Simulation summary

We ran HISS on C on N's site next to interstitial H in β-Si3N4 (P63/m) (on the N site with 3 Si neighbours at a mean 1.74 Å, net spin 1 μB at charge -1 and 0 μB at charge -2, in a metastable form at charge -1) (remark: one charge is never the lowest (negative U); the pair isn't bound at some charges; this method missed its lab check) and found that its transition level above valence band (-1/-2) is 3.78 eV and its transition level below conduction band (-1/-2) is 2.84 eV. When the oxidation of the Si-H bond of Si(OH)3-H by H2O2 in aqueous HCl (3 further explicit waters, etchant at 1 mol/L, its parts already together, multistep oxidation) is calculated with ωB97M-V/SMD//B3LYP-D4 (remark: this method missed its lab check), the Gibbs energy of the reactant complex relative to the separated reactants (25 °C) is 16.9 kJ/mol, the Gibbs energy of the first transition state relative to the separated reactants (Si-O forms and 2 H transfers, 25 °C) is 62.7 kJ/mol, the Gibbs energy of the intermediate relative to the separated reactants (adduct, 25 °C) is 47.9 kJ/mol, the Gibbs energy of the second transition state relative to the separated reactants (H-O forms, Si-H breaks, O-O breaks and 2 H transfers, 25 °C) is 111.8 kJ/mol and the Gibbs energy of the product complex relative to the separated reactants (25 °C) is -445.0 kJ/mol.